{"compound": "wurtzite aluminium nitride", "space_group": "P63mc", "system": "gold-on-aluminum substitution, charge +2, spin 1, about C3v symmetry, nucleus: N with 3 Al at 1.96 Å and 1 Au at 2.07 Å, 3.21 Å from the atom with the most spin", "method": "r2SCAN on HSE06 geometries", "¹⁴N nuclear quadrupole coupling constant [MHz]": 5.91, "site spin magnetisation (Voronoi-cell integration) [electrons]": 0.034}
{"compound": "wurtzite GaN", "space_group": "P63mc", "system": "Li on Ga's site next to Mg on Ga's site, charge -1, spin 1, about Cs symmetry, nucleus: N with 2 Ga at 1.92 Å, 1 Mg at 2.04 Å and 1 Li at 2.19 Å, with the most spin", "method": "r2SCAN on HSE06 geometries", "¹⁴N nuclear quadrupole coupling constant [MHz]": 4.51, "site spin magnetisation (Voronoi-cell integration) [electrons]": 0.750}